Formula, System, Theory, Remark, Result
"amorphous multicomponent oxide with In, Ga and Zn cations in a mole ratio of 3:1:1", "Ga atom (bonded to 5 O at 1.85 to 2.16 Å), quenched structure 2, no defects", LAK on r²SCAN geometries, such values missed their lab check; a learned potential made the glass, quadrupole coupling C_Q of ⁷¹Ga -16.3 MHz
missing O atom near the interface of amorphous HfO₂ with amorphous In₃GaZn₂O₈, "2.9 Å into the amorphous In3GaZn2O8 from interface 1, total charge 0, reaction: the O vacancy + H2 → 2 H on its cations", r2SCAN, one path at one site in one model; the reactants have a lower arrangement; only H's modes are counted; not checked against measurements, zero-point correction to the forward barrier (with hydrogen) -0.124 eV; zero-point correction to the forward barrier (with deuterium) -0.088 eV; zero-point correction to the reverse barrier (with hydrogen) -0.074 eV; zero-point correction to the reverse barrier (with deuterium) -0.052 eV; zero-point correction to the reaction energy (with hydrogen) -0.050 eV; zero-point correction to the reaction energy (with deuterium) -0.036 eV